overlayer of HfO2 on (001)-oriented InAs terminated by indium atoms, As atom (bonded to 1 Si at 2.42 Å and 3 In at 2.67 to 2.74 Å; bonded to the added Si; 1.9 Å into the InAs from the interface) at an In dangling bond (backed by two As and one O) with Si in place of the In (charge +1; spin moment 1 μB; 0.1 Å into the InAs from the interface) in a stack / PBEsol ΔSCF on HSE06 geometries (remark: atoms' shifts narrowly missed their lab check; one small model of the interface) / initial-state part of the As 3d shift (relative to the mean line inside the InAs without the defect): 0.32 eV / final-state (screening) part of the As 3d shift (relative to the mean line inside the InAs without the defect): -0.03 eV